Computed values

r2SCAN+rVV10 gives an SnS-type monolayer of Si2STe (Si and S above, Si and Te below) (zigzag polar variant, lattice held at that of the polar form) (remark: not checked against measurements; the gap closes away from the polar form, so it's sensitive to the k-mesh) a relative energy E_rel with the polar configuration as reference of 603.29 meV per 4-atom cell.
PBEsol gives the band of the antisymmetric N-H stretch of weakly hydrogen-bonded NH2 bonded to Hf and Si (one mode per cell) at the reacting site before the step N-H* + N-HfCl3* → (N)2HfCl2* + HCl (earlier: HfCl4 binds at N-H and loses Cl as HCl) on β-Si3N4(0001) with 6.0 NH2 and 6.0 NH per nm² (1.5 nm² cell) (remark: such values missed their lab check in r2SCAN+rVV10) a harmonic frequency of 3452 cm⁻¹.
PBEsol + harmonic transition-state theory on rescaled r2SCAN geometries and vibrations predicts that C_{i} diffusion in AlTiN2 [#141] (C on the N site with that atom kicked out in the ground state, along the fastest diffusion direction, in the (001) plane) (remark: not checked against measurements; most of the impurity would be trapped at vacancies, so a measured diffusivity would be lower) has a log₁₀ D (D in m²/s) at 100 °C of -33.3, a log₁₀ D (D in m²/s) at 400 °C of -21.5, a log₁₀ D (D in m²/s) at 800 °C of -16.0, an activation energy for diffusion from the Arrhenius slope at 400 °C of 1.96 eV and a log₁₀ of the diffusivity prefactor in m²/s at 400 °C of -6.8.
r2SCAN gives a free-standing (111) nanofilm (thickness 1.24 nm) of TiSi2 [#70] (a < b < c setting, 20 atomic layers, Si-terminated on both faces with the cut 0.28 Å above the next Si layer, ordered H adlayer of 4.4 atoms/nm² on the top face) a density of states at the Fermi energy per conductor atom of 0.369 states/(eV atom).